[rev-vdW-DF2] surface step H2O* + I* → HI* + OH* on the Al/Cu-terminated (101) surface of θ-CuAl2 (remark: not checked against measurements): energy change of the surface reaction, each species adsorbed on its own = 0.80 eV
[r2SCAN+rVV10//rev-vdW-DF2] the reaction HCOOH* → HCOO* + H* on Mo(110) precovered with 2.7 CH2CHCH2 per nm², 1.12 nm² cell (remark: not checked against measurements): energy change of the surface reaction, each species adsorbed on its own = -1.42 eV
[HSE] 2H-WS2 (P63/mmc), N on S's site next to N on S's site, 2H polytype, at the measured lattice, charge 0, Cs symmetry, local vibrational mode: the highest of 8, shared by the defect's N and N: wave number within the harmonic approximation = 641 1/cm
[r2SCAN ΔSCF] AlAs, Zn_Al defect, charge -1, atom: Al with 4 As at 2.43 to 2.47 Å, 4.0 Å from the defect (remark: such values missed their lab check, which had only other elements; one k-point can split like atoms by about 0.3 eV): Al 2p core-level binding energy shift from the defect-free crystal = -0.37 eV, initial-state contribution to the Al 2p core-level shift relative to the perfect crystal = -0.37 eV, ΔE_B(Al 2p) due to final-state effects (vs. the pristine host) = 0.00 eV